Formula  Space group  Case  Method  Result
K5Cl3Br2  C2/m  neutral Br vacancy, 30-atom cell  PBE  net spin moment of the cell 1.001 μB; largest spin moment on one atom 0.010 μB
LuNbO4  P2/c  -  PBE  calculated smallest direct gap 3.683 eV
GeN2OSi  Cm  neutral v_N defect (next to 2 Ge and 1 Si), 30-atom supercell  PBEsol  net spin moment of the cell 0.999 μB; largest spin moment on one atom 0.185 μB
TiSnSe4  P2/m  sheet, 1 layer  LDA  density of states within about 0.2 eV of the Fermi level 0.221 states/eV per atom
AlAs4Ga4P  Cm  neutral v_Ga defect (site 1 of 4), 30-atom supercell  r2SCAN  calculated widest gap near the Fermi level 1.406 eV; calculated gap between filled and empty levels 0.000 eV
NbV  -  thin (010)-oriented layer, thickness ≈ 14 Å, indexed as {110} in the underlying cubic cell  PBE  calculated band gap 0.00 eV
Ba4Si5Ge3  C2  -  PBEsol  mean distance from Ge to its 3 nearest neighbours 2.562 Å; mean distance from Si to its 3 nearest neighbours 2.522 Å
(110) B2CoNi3 surface  Fmm2  t_film = 7.3 Å  PBE  density of states within about 0.2 eV of the Fermi level 0.900 states/eV per atom; spin polarisation near the Fermi level -31.82 %; largest spin moment on one atom 1.122 μB